r2SCAN+rVV10 predicts that RaBaCuScO3Te [P4/nmm] has a formation energy of -2.60 eV per atom.
PET-MAD corrected by r2SCAN+U, by classical dynamics gives tetragonal lutetium tantalate [I4_1/a] (element: O, temperature: 1200, vacancies: 2) a log10 of O's tracer diffusion coefficient (or its upper limit) at 1200 K with 2% of its sites empty, in dynamics under a potential corrected by DFT of -7.01 cm²/s, a log ionic conductivity of O (or its upper limit) at 1200 K with 2% of its sites empty of -1.41 log₁₀ of S/cm and an activation energy of O's diffusion with 2% of its sites empty, in dynamics under a potential corrected by DFT of 0.61 eV.
r2SCAN0 gives monoclinic AuCa16Cs15I16Br32 [Cm] a formation energy of -2.14 eV per atom.
r²SCAN predicts that MnTiN2 [P-3m1] has a formation energy of -1.25 eV per atom.
r²SCAN predicts that a (31-1)-oriented monoclinic GeSiB5 surface [Cm] (remark: may be polar) has a surface energy of 2.20 J/m².
r2SCAN+rVV10 gives tetragonal Cs2TeF4 [P4/mmm] a volume of 25.8 Å³ per atom.
r²SCAN gives tetragonal In2Tl2K2RbI7 [I4/mmm] a formation energy of -1.09 eV per atom.
r2SCAN+rVV10 gives Ba2CBi [P1] a magnetic moment of 0.00 μB per atom.
r2SCAN+rVV10 gives Ca3PbSe3S [Pm-3m] a binding energy of a hydrogen-like donor of 8.6 meV, an orbital radius of a hydrogen-like donor of 36.9 Å and a static permittivity that screens a point charge of 21.1.
HSE06, as a correction to r2SCAN predicts that a (10-1)-oriented monoclinic Zr2ThO6 surface [C2/m] (against: GaN) has an ionisation energy by HSE06 of 7.68 eV and an electron affinity by HSE06 of 1.50 eV.
TDDFT on the F centre (PBE0, in an embedded cluster) gives orthorhombic ordered MgSe0.5S0.5 [Pnma] a mean energy of the F centre's absorption band by TDDFT of 3.09 eV, a photon energy of the lowest part of the F centre's band by TDDFT of 2.60 eV and a splitting of the F centre's band by TDDFT of 0.90 eV.
r²SCAN gives trigonal GaCo3Ti2 [P-3m1] a largest atomic moment of 1.13 μB, a magnetisation of 0.31 T, a size of the spin polarisation at Fermi level of 100 % and a lead of parallel spins over the best other order of 33 meV per magnetic atom.